Crystal & Symmetry & Method & Result \\
\hline
Sr$_{3}$SiCl$_{2}$ & Immm, #71 & r²SCAN+rVV10 & ⟨q$_{Bader}$⟩(Sr) 1.42 e; ⟨q$_{Bader}$⟩(Si) -2.40 e; ⟨q$_{Bader}$⟩(Cl) -0.94 e \\
C$_{5}$H$_{10}$N$_{2}$O$_{5}$ & C2/c, #15 & r²SCAN+rVV10 & ⟨q$_{Bader}$⟩(C) 1.08 e; ⟨q$_{Bader}$⟩(H) 0.36 e; ⟨q$_{Bader}$⟩(O) -1.26 e; ⟨q$_{Bader}$⟩(N) -1.33 e \\